DFT results

AlN(10-10) fully covered with Al–OH and N–H groups (one adsorbate per top-layer Al or N), band of the C-H stretch of CH3 bonded to N (mixed with the antisymmetric C-H stretch of CH3 bonded to N; the 2nd highest in wavenumber of 3 such; one mode per cell) at the reacting site after the step O-H* + Hf(NMe2)4 → O-Hf(NMe2)3* + HNMe2, 0.9 nm² per periodic cell by r²SCAN+rVV10 (remark: noisy force constants; the product may have lower forms) => k∥ (Cartesian, interatomic, along the bond) 27.1 eV/Å², proportion of the band due to the named motion 73 %